Simulation summary

Formula	Space group	System	Functional	Result
zirconium disulfide	P6$_3$mc, #186	substitutional vanadium on the Zr site, under the most favorable growth conditions for the defect	r²SCAN+rVV10 with HSE06 band edges	defect formation energy ΔH$_D$,q (q = +1, E$_F$ = E$_V$) 0.62 eV; defect formation energy ΔH$_D$,q (q = 0, E$_F$ = E$_V$) 1.00 eV; defect formation energy ΔH$_D$,q (q = -1, E$_F$ = E$_V$) 1.83 eV
C$_{14}$H$_{10}$N$_6$S$_4$Zn	P2$_1$2$_1$2, #18	point defect P$_{\mathrm{N}}$, 4c position, (x, y, z) = (0.05, 0.88, 0.98), μ$_i$ fixed by equilibrium with the crystal's decomposition products	r²SCAN+rVV10 with HSE06 band edges	defect formation energy ΔH$_D$,q (q = +2, E$_F$ = E$_V$) 2.19 eV; defect formation energy ΔH$_D$,q (q = +1, E$_F$ = E$_V$) 2.20 eV; defect formation energy ΔH$_D$,q (q = 0, E$_F$ = E$_V$) 3.49 eV